Calculated properties

InPSTe2 in Imm2, at 0.5 GPa / OFR2 (remark: doubtful) / DOS within ~0.2 eV of E_F: 0.351 states/eV per atom
Ba2Sr2Se3Te in I4/mmm / r2SCAN meta-GGA / calculated bandgap: 2.26 eV
LiLu2RuO6 in C2/m, on the lattice of LiLa2RuO6 / TASK / largest atomic spin magnetic moment: 2.152 μ_B
SnPt3Te8 in P2/m, -4.5% biaxial strain in the (010) plane, other dimensions held / TASK / DOS within ~0.4 eV of E_F: 0.295 states/eV per atom